First-principles data

compound; symmetry; theory; result
Mg3Zn5Pt4O16; Cm; the study of doping limits (r2SCAN, against HSE06's band edges); "EF − EV at the p-type doping limit 0.92 eV; n-type Fermi-level pinning position below the conduction band edge 1.04 eV; doping limit (lesser of n-type and p-type) 0.92 eV"
trigonal ordered Ge₀.₁₂₅Si₀.₈₇₅C; P3m1, #156; the study of doping limits (r2SCAN, against HSE06's band edges); "EF − EV at the p-type doping limit -0.56 eV; n-type Fermi-level pinning position below the conduction band edge -0.69 eV; larger of the doping-limit offsets EC − E_lim(n) and E_lim(p) − EV -0.56 eV"
NaLiAl3SbTe4; P1; the study of doping limits (r2SCAN+rVV10, against HSE06's band edges); "EF − EV at the p-type doping limit 0.96 eV; n-type Fermi-level pinning position below the conduction band edge 0.94 eV; doping limit (lesser of n-type and p-type) 0.94 eV"
anti-CdCl2-type Cs2O; R-3m; the study of doping limits (r2SCAN+rVV10, against HSE06's band edges); "EF − EV at the p-type doping limit 0.26 eV; n-type Fermi-level pinning position below the conduction band edge -0.82 eV"
La2ZrTe4Se; Pnma; the study of doping limits (r2SCAN+rVV10, against HSE06's band edges); "EF − EV at the p-type doping limit -0.27 eV; n-type Fermi-level pinning position below the conduction band edge 0.02 eV"
Ca7PbO8; Fm-3m; the study of doping limits (r2SCAN, against HSE06's band edges); "EF − EV at the p-type doping limit 0.56 eV; n-type Fermi-level pinning position below the conduction band edge 2.21 eV"
rhombohedral Ir1 La3 O6; R3̄, #148; the study of doping limits (r2SCAN, against HSE06's band edges); "EF − EV at the p-type doping limit -0.83 eV; n-type Fermi-level pinning position below the conduction band edge 2.68 eV"
CsPmO2; P63/mmc; the study of doping limits (r2SCAN, against HSE06's band edges); "EF − EV at the p-type doping limit 0.67 eV; n-type Fermi-level pinning position below the conduction band edge 0.61 eV"
orthorhombic As1 B2 P1; Pmc2₁, #26; the study of doping limits (r2SCAN+rVV10, against HSE06's band edges); "EF − EV at the p-type doping limit -1.31 eV; n-type Fermi-level pinning position below the conduction band edge -0.34 eV"
orthorhombic Cd1 O3 Zn2; Cmc2₁, #36; the study of doping limits (r2SCAN, against HSE06's band edges); "EF − EV at the p-type doping limit 0.22 eV; n-type Fermi-level pinning position below the conduction band edge -1.67 eV"
orthorhombic K2 Ni1 P2; Cmcm, #63; the study of doping limits (r2SCAN, against HSE06's band edges); "EF − EV at the p-type doping limit -0.71 eV; n-type Fermi-level pinning position below the conduction band edge -0.06 eV"
orthorhombic Li2 Se3 Sn1; Cmc2₁, #36; the study of doping limits (r2SCAN+rVV10, against HSE06's band edges); EF − EV at the p-type doping limit 0.91 eV